According to PET-OMAD-S (machine-learned potential), ordered Ge0.9375Si0.0625 in P3m1 (ε_biax = -1.2% in the (0001) plane) has a strain energy per atom of 3.214 meV per atom and an average in-plane stress (σxx + σyy)/2 (tensile > 0) of -1.926 GPa.

According to DFT-PBE, LaPd2 in P6/mmm (ε_biax = -2% in the (0001) plane) (remark: doubtful) has a strain energy per atom of 11.61 meV per atom.

According to PET-OMat-S (machine-learned potential), La2FeScO6 in R-3 (under uniaxial strain of -1.5% in the [0001] direction) has a strain energy per atom of 1.846 meV per atom and a uniaxial tensile stress (negative in compression) of -3.103 GPa.

At the DFT (LDA) level, Zr3S4 in Cmmm (ε_biax = +3% in the (100) plane) (remark: doubtful) shows a strain energy per atom of 18.76 meV per atom.